At the GGA-PBEsol level, a Cu_Pd center (site 2 of 2) in Na2Pd3O4 in Immm (1 in 12) shows a lattice constant a of 3.038 angstrom, a cell length b of 5.423 angstrom, a cell parameter along the c axis of 13.13 angstrom, an average nearest-neighbor distance at the 4-coordinate dopant site of 1.985 angstrom and a relative change in volume per atom of -0.921 %.

At the r²SCAN level, KNaPuCl6 in Cm (remark: doubtful: the cell isn't fully relaxed) shows a directional harmonic mean hole mass ⟨1/mh*⟩⁻¹ of 4.428 m0, a maximum local spin moment of 4.111 Bohr magnetons and a ΔE_mix vs. C2/m K2PuCl6 and C2/m Na2PuCl6 of -17.45 meV per atom.

At the PET-OMAD-S (machine-learned potential) level, Pt8Ag in P-31m shows an atomic volume of 15.1 Å^3/atom.

According to r²SCAN, a neutral Zr vacancy (13-fold site) in Zr4PdAg in P4/mmm (24-atom cell) has a mean outward relaxation of the nearest neighbours around the defect of -0.043 angstrom and a max. displacement of host atoms of 0.092 angstrom.

At the SevenNet-0 (machine-learned potential) level, the (11-20) surface of TaSn2 in P6222 (6.2 Å film) shows a γ_surf of 0.42 J/m2.

At the r²SCAN+D3(BJ)-ATM+SOC level, a neutral C_N center in TiNb3C2N2 in I4/mmm (32-atom cell, from the pure elements) shows an E_f of 1.06 eV.

According to r²SCAN, a neutral Va_Zr center in HfZrCu2Sn4 in P4mm (32-atom cell) has a density of states N(E) averaged over approximately EF ± 0.4 eV of 0.406 states/eV per atom.

At the SG4 level, a F_O center (next to 2 Nb) in NaBa3Nb2O9 in P-3m1 (1 in 18) shows a density of states N(E) averaged over approximately EF ± 0.4 eV of 0.443 states/eV per atom.